First-principles data

formula & symmetry & system & method & result & measured \\
\hline
C54-titanium disilicide & - & (311) surface & r²SCAN & electron work function 4.14 eV & TiSi2 (Fddd): work function = 3.95 eV \\
FePdAs & P2$_1$/m & - & r²SCAN & bulk modulus 128 GPa & - \\
Ti$_2$SnO$_6$ & C2/m & - & B3LYP & net spin moment 0.00 μB/atom & - \\
RuVO$_4$ & P2$_1$ & - & r²SCAN & ρ$_{calc}$ 5.96 g/cc; energy relative to competing phases 6 meV atom⁻¹; cohesive energy 5.65 eV/atom; total DOS at the Fermi energy 0.19 per eV per atom & - \\